Task: estimate the r²SCAN+SOC result for orthorhombic Pd₅In₃ [Pbam] (DFT-r2SCAN optimised structure, c_0 < a_0 < b_0).
Answer: (ρ₀λ)_a, constant mean free path 17.4 ×10⁻¹⁶ Ω m², ρ₀λ product along b (constant mean free path approximation) 17.3 ×10⁻¹⁶ Ω m², ρ₀λ product along c (constant mean free path approximation) 14.2 ×10⁻¹⁶ Ω m² and ρ_0λ from the directionally averaged conductivity in the constant-mean-free-path approximation 16.2 ×10⁻¹⁶ Ω m²

Q: What does HSE06 give for rhombohedral Y₂Rh₃Ge [R3̄m] (remark: not checked against measurements)?
A: The (ρ₀λ)_a, constant mean free path is 20.8 ×10⁻¹⁶ Ω m², the ρ₀λ product along c (constant mean free path approximation) is 8.26 ×10⁻¹⁶ Ω m² and the direction-averaged ρ₀λ product (constant mean free path approximation) is 13.8 ×10⁻¹⁶ Ω m².

Q: What does PBEsol give for LiMg2Tl [Fm-3m] (r2SCAN structure) (remark: the lattice has imaginary phonons at 295 K in one or more functionals)?
A: The resistivity–mean free path product, constant-λ approximation is 19.3 ×10⁻¹⁶ Ω m².

Task: estimate the LAK result for hexagonal HfIrSn [P6̄2m] (r2SCAN-relaxed structure).
Answer: (ρ₀λ)_a, constant mean free path 292 ×10⁻¹⁶ Ω m², ρ₀λ product along c (constant mean free path approximation) 13.0 ×10⁻¹⁶ Ω m² and ρ_0λ from the directionally averaged conductivity in the constant-mean-free-path approximation 35.7 ×10⁻¹⁶ Ω m²

Task: estimate the PBEsol result for 211 MAX phase Nb₂AlC (r2SCAN-relaxed structure).
Answer: (ρ₀λ)_a, constant mean free path 9.97 ×10⁻¹⁶ Ω m², ρ₀λ product along c (constant mean free path approximation) 38.9 ×10⁻¹⁶ Ω m² and ρ_0λ from the directionally averaged conductivity in the constant-mean-free-path approximation 13.3 ×10⁻¹⁶ Ω m²

Q: What does PBEsol give for hexagonal LuRe₂ [P6₃/mmc] (r2SCAN-relaxed structure)?
A: The (ρ₀λ)_a, constant mean free path is 13.9 ×10⁻¹⁶ Ω m², the ρ₀λ product along c (constant mean free path approximation) is 10.2 ×10⁻¹⁶ Ω m² and the ρ_0λ from the directionally averaged conductivity in the constant-mean-free-path approximation is 12.4 ×10⁻¹⁶ Ω m².

Task: estimate the r²SCAN+SOC result for hexagonal ScAuSi [P6̄m2] (r2SCAN-relaxed structure).
Answer: (ρ₀λ)_a, constant mean free path 108 ×10⁻¹⁶ Ω m², ρ₀λ product along c (constant mean free path approximation) 115 ×10⁻¹⁶ Ω m² and ρ_0λ from the directionally averaged conductivity in the constant-mean-free-path approximation 110 ×10⁻¹⁶ Ω m²

Q: What does HSE06 give for RhTe [P63/mmc] (r2SCAN structure)?
A: The (ρ₀λ)_a, constant mean free path is 14.8 ×10⁻¹⁶ Ω m², the ρ₀λ product along c (constant mean free path approximation) is 7.60 ×10⁻¹⁶ Ω m² and the ρ_0λ from the directionally averaged conductivity in the constant-mean-free-path approximation is 11.2 ×10⁻¹⁶ Ω m².

Q: What does r2SCAN give for SrIn4 [I4/mmm] (r2SCAN structure)?
A: The (ρ₀λ)_a, constant mean free path is 22.6 ×10⁻¹⁶ Ω m², the ρ₀λ product along c (constant mean free path approximation) is 64.8 ×10⁻¹⁶ Ω m² and the ρ_0λ from the directionally averaged conductivity in the constant-mean-free-path approximation is 28.9 ×10⁻¹⁶ Ω m².

Task: estimate the r²SCAN+SOC result for monoclinic Ca₅Au₂ [C2/c] (crystal structure from r²SCAN, cell edges b, c, a in order of increasing length).
Answer: ρ_0λ from the directionally averaged conductivity in the constant-mean-free-path approximation 24.7 ×10⁻¹⁶ Ω m²

Q: What does HSE06 give for YCoAl2 [Cmcm] (r2SCAN structure, axes a < c < b)?
A: The (ρ₀λ)_a, constant mean free path is 10.9 ×10⁻¹⁶ Ω m², the ρ₀λ product along b (constant mean free path approximation) is 18.0 ×10⁻¹⁶ Ω m², the ρ₀λ product along c (constant mean free path approximation) is 12.9 ×10⁻¹⁶ Ω m² and the ρ_0λ from the directionally averaged conductivity in the constant-mean-free-path approximation is 13.4 ×10⁻¹⁶ Ω m².

Task: estimate the r²SCAN+SOC result for hexagonal Zr₅AlPb₃ [P6₃/mcm] (r2SCAN-relaxed structure).
Answer: (ρ₀λ)_a, constant mean free path 41.9 ×10⁻¹⁶ Ω m², ρ₀λ product along c (constant mean free path approximation) 14.1 ×10⁻¹⁶ Ω m² and ρ_0λ from the directionally averaged conductivity in the constant-mean-free-path approximation 25.3 ×10⁻¹⁶ Ω m²

Q: What does LAK give for C15 TiCr₂ (remark: not checked against measurements)?
A: The resistivity–mean free path product, constant-λ approximation is 14.0 ×10⁻¹⁶ Ω m².

Task: estimate the r²SCAN+SOC result for tetragonal Li₂AgSn₂ [I4₁/amd] (r2SCAN-relaxed structure).
Answer: (ρ₀λ)_a, constant mean free path 20.5 ×10⁻¹⁶ Ω m², ρ₀λ product along c (constant mean free path approximation) 30.9 ×10⁻¹⁶ Ω m² and ρ_0λ from the directionally averaged conductivity in the constant-mean-free-path approximation 23.1 ×10⁻¹⁶ Ω m²

Task: estimate the r2SCAN result for tetragonal Pt₂CuIn [P4/mmm] (remark: not checked against measurements).
Answer: (ρ₀λ)_a, constant mean free path 18.3 ×10⁻¹⁶ Ω m², ρ₀λ product along c (constant mean free path approximation) 11.4 ×10⁻¹⁶ Ω m² and direction-averaged ρ₀λ product (constant mean free path approximation) 15.2 ×10⁻¹⁶ Ω m²

Task: estimate the r²SCAN+SOC result for SrAuIn [Pnma] (r2SCAN structure, axes b < a < c).
Answer: (ρ₀λ)_a, constant mean free path 42.1 ×10⁻¹⁶ Ω m², ρ₀λ product along b (constant mean free path approximation) 23.4 ×10⁻¹⁶ Ω m², ρ₀λ product along c (constant mean free path approximation) 26.7 ×10⁻¹⁶ Ω m² and ρ_0λ from the directionally averaged conductivity in the constant-mean-free-path approximation 28.8 ×10⁻¹⁶ Ω m²